The etch step (*N)2(*NH)SiF + HCl(g) + NH3(g) → (*N)2SiClF···*NH2 + NH3(g) (HCl adding across the Si-N back bond (to *NH), with NH3 as the proton's relay) on β-Si3N4(0001) surface with 6.0 NH2 groups and 6.0 NH groups per nm² (periodic slab with a lateral area of 1.50 nm²) was studied in r2SCAN+rVV10 (remark: this method missed its lab check on barriers; a higher saddle may lie on the way; the saddle covers only a later part of the step), where its activation barrier (from the start of the path) equals 2.52 eV and its transition-state energy (relative to the separated reactants) equals 1.17 eV.
The reaction SiH2CH3* → SiH* + CH4(g) (elimination from an adsorbed fragment; the group's CH3 leaves with one of its own H atoms) at the two atoms of one dimer (Ge-SiH2CH3 and Ge-H) on otherwise H-saturated Ge(001)(2×1) (2.56 nm² slab cell) was studied in r2SCAN+rVV10 (remark: not checked against measurements), where its activation barrier (from the start of the path) equals 2.76 eV, its reverse barrier (from the adsorbed products) equals 1.13 eV and its overall barrier (largest rise from any state to a later one, desorption included) equals 2.76 eV.
Within ωB97M-V//r2SCAN+rVV10, the reaction Cl* + B2H6 → H* + B2H5Cl on Cl-passivated Si(100)-2×1 with each dimer atom bonded to one Cl (lateral cell area: 1.18 nm²) (remark: r2SCAN+rVV10 missed its lab check on barriers) is found to have an activation barrier (from the adsorbed state) of 2.06 eV and a transition-state energy (relative to the separated reactants) of 1.85 eV.
Within ωB97M-V//r2SCAN+rVV10, the reaction O-SiMe3* + HfCl4 → O-HfCl3* + SiMe3Cl (inhibitor's displacement; following O-H* + SiMe3(NMe2) → O-SiMe3* + HNMe2; the grafted Si is bonded to one O of the surface) on α-cristobalite SiO2(101) with 4.9 single Si-OH groups per nm² (1.63 nm² slab cell) (remark: not checked against measurements) is found to have an activation barrier (from the adsorbed state) of 1.87 eV, a transition-state energy (relative to the separated reactants) of 0.70 eV, a reverse barrier (from the adsorbed products) of 1.48 eV and an overall barrier (largest rise from any state to a later one, desorption included) of 1.87 eV.
The reaction O-H* + Ru(tmm)(CO)3 → O-Ru(CO)3(tmm·H)* (Ru(tmm)(CO)3 = tricarbonyl(trimethylenemethane)ruthenium) on a-InGaZnO4 slab with 6.9 surface OH per nm² (lateral cell area: 1.16 nm²) was studied in HSE06-D3(BJ)//r2SCAN+rVV10 (remark: r2SCAN+rVV10 missed its lab check on barriers; a lower path may exist; one patch of a glass that a learned potential made; the saddle may be that of another motion; the slab has a lower form), where its activation barrier (from the adsorbed state) equals 1.23 eV and its transition-state energy (relative to the separated reactants) equals 0.34 eV.
Within HSE06-D3(BJ)//r2SCAN+rVV10, the reaction Hf(MeCp)2Me2 → Hf(MeCp)2Me* + Me* (Hf(MeCp)2Me2 = dimethylbis(methylcyclopentadienyl)hafnium) on amorphous HfO2 with 6.7 OH per nm² (1.19 nm² cell) (remark: r2SCAN+rVV10 missed its lab check on barriers; a lower path may exist; crowded by its periodic images; one patch of a glass that a learned potential made; other bonds change too) is found to have an activation barrier (from the adsorbed state) of 1.56 eV.
The reaction [C2H5O]* + Mo(PhEt)2 → [C2H5O]Mo(PhEt)* + PhEt (Mo(PhEt)2 = bis(ethylbenzene)molybdenum) at a full inhibitor layer of ethanol (bound by EtOH + OH* → C2H5O* + H2O; 5.4 per nm²), less one molecule per cell, on a-Al2O3 slab with 7.2 surface OH per nm² (lateral cell area: 1.11 nm²) was studied in r2SCAN+rVV10 (remark: not checked against measurements; crowded by its periodic images; from a constrained structure, not a true saddle; one patch of a glass that a learned potential made; the slab has a lower form; the top may be a constrained point on the way into the layer), where its activation barrier (from the adsorbed state) equals 3.06 eV.
The reaction Si2H6(g) → Si2H5* + H* (dissociative adsorption; Si2H5 goes to the Ge atom and H to the Si atom) at two neighbouring rebonded atoms at a step's foot (bare Si and bare Ge) on otherwise H-passivated Si(001)-2×1 surface with rebonded SB steps (4.73 nm² slab cell) was studied in rev-vdW-DF2//r2SCAN+rVV10 (remark: r2SCAN+rVV10 missed its lab check on barriers), where its activation barrier (from the adsorbed state) equals 0.10 eV, its transition-state energy (relative to the separated reactants) equals -0.61 eV, its reverse barrier equals 1.76 eV and its overall barrier (largest rise from any state to a later one) equals 0.10 eV.
Within r2SCAN+rVV10, the etch step CH3Cl(g) → CH3 (on 1 Pd) + Cl (on 3 Pd) (CH3Cl breaking its C-Cl bond) on Pd(111) at zero adsorbate coverage (lateral cell area of 1.05 nm²) (remark: not checked against measurements; r2SCAN+rVV10's magnetism here may be an artefact) is found to have an activation barrier (from the adsorbed state) of 0.80 eV, a transition-state energy (relative to the separated reactants) of 0.13 eV, a reverse barrier of 1.72 eV and an overall barrier (largest rise from any state to a later one) of 0.80 eV.
The reaction BH3(g) + H* → BH2* + H2(g) (exchange with a surface group; the two bonds swap partners) at a surface Si atom on H-covered Si(001)-2×1, with one C atom just under the site (2.36 nm² cell) was studied in RPBE//r2SCAN+rVV10 (remark: not checked against measurements; a barrierless path may exist; a higher saddle may lie on the way; the saddle covers only a later part of the step; the saddle may be that of another motion), where its activation barrier (from the start of the path) equals 0.33 eV, its transition-state energy (relative to the separated reactants) equals 0.17 eV and its reverse barrier (from the adsorbed products) equals 0.17 eV.